| compound | system | theory | net number of unpaired spins (0.6 Å apart) | net number of unpaired spins (0.7 Å apart) | net number of unpaired spins (0.8 Å apart) | net number of unpaired spins (0.9 Å apart) | net number of unpaired spins (1 Å apart) | net number of unpaired spins (1.1 Å apart) |
|---|---|---|---|---|---|---|---|---|
| an isolated pair of neutral Ca and Nb atoms | lowest electronic state found, spin-unrestricted | scalar-relativistic r²SCAN | 1 | 1 | 1 | 1 | 3 | 3 |